Simulation summary

| Crystal | Symmetry | Case | Theory | Defect formation energy [eV] |
|---|---|---|---|---|
| ScPtPdNi intermetallic | Pmmm, No. 47 | neutral platinum on the scandium site, relative to the pure elements, supercell of 32 atoms | GGA-PBEsol | 3.28 |
| magnesium cadmium sulfide (MgCdS2) | P3m1, No. 156 | neutral magnesium monovacancy (site 1 of 3), relative to the pure elements, supercell of 48 atoms | PET-OMat-S (machine-learned potential) | 5.15 |